Calculated properties

Q: What does MACE-MPA-0+D3(BJ) (machine-learned potential) give for Ga(Zn) (site 4 of 5) in MgHg₂Zn₅S₈ in P3m1, no. 156 (1/15 substitution)?
A: The ΔE_sub is 0.3 eV.

Q: What does GGA-PBEsol give for Re(Mn) in Ti₂MnPd₉ in P4/mmm, no. 123 (1/4 substitution)?
A: The ΔE_sub is 1.3 eV.

Q: What does r²SCAN give for Ir substituting for Si (site 2 of 5) in 15R-SiC in R3m (1 in 20)?
A: The ΔE_sub is 4.7 eV.

Q: What does PET-OMat-S (machine-learned potential) give for K(Zr) (site 1 of 4) in Zr₅Te₆ in P-3m1, no. 164 (1/15 substitution)?
A: The ΔE_sub is 1.8 eV.

Q: What does r2SCAN+rVV10 give for W(Cu) in chalcostibite CuSbS₂ in Pnma, no. 62 (1/8 substitution) (remark: doubtful: it includes the strain energy of another functional's geometry)?
A: The ΔE_sub is 2.5 eV.

Task: estimate the GGA-PBEsol result for Zn(Au) in BaAu in Pnma, no. 62 (1/16 substitution).
Answer: ΔE_sub 1.0 eV

Q: What does r2SCAN+rVV10 give for Pb substituting for In (site 2 of 3) in Ba2Pd3AgIn4 in C222 (1 in 12)?
A: The ΔE_sub is 0.2 eV.

Task: estimate the r2SCAN+D3(BJ)-ATM result for Na(Ta) (site 3 of 3) in TaSe₂ in P-6m2, no. 187 (1/12 substitution).
Answer: ΔE_sub 2.0 eV

Task: estimate the LDA result for Pb(Ag) in YAgAl₄Ge₂ in R-3m, no. 166 (1/4 substitution) (remark: doubtful: it includes the strain energy of another functional's geometry).
Answer: ΔE_sub 2.4 eV

Task: estimate the GGA-PBEsol result for Au(Ni) (site 7 of 7) in IrNi₇GeSi₇ in Pm, no. 6 (1/14 substitution).
Answer: ΔE_sub 1.5 eV

Task: estimate the BEEF-vdW result for Cl substituting for O in ZnAlNO in Pmc21 (1 in 8) (remark: doubtful: it includes the strain energy of another functional's geometry).
Answer: ΔE_sub 4.9 eV

Task: estimate the GGA-PBEsol result for Fe substituting for Ni in Ti3Ni2Si4 in C2/m (1 in 8).
Answer: ΔE_sub 0.4 eV

Task: estimate the HSE06 result for Ta(Cd) in CdIn₂O₄ in I4₁/amd, no. 141 (1/4 substitution) (remark: doubtful: it includes the strain energy of another functional's geometry).
Answer: ΔE_sub 0.1 eV

Task: estimate the GGA-PBEsol result for Sb(S) (site 2 of 3) in a sheet of Sn₂S₃Te (1/18 substitution).
Answer: ΔE_sub 1.3 eV

Task: estimate the r²SCAN result for Zn(Ag) in K₂AgSb in Cmcm, no. 63 (1/8 substitution) (remark: doubtful).
Answer: ΔE_sub 0.9 eV

Task: estimate the GGA-PBEsol result for Ru substituting for Mo in Mo2GaC MAX phase in P63/mmc (1 in 16).
Answer: ΔE_sub 0.8 eV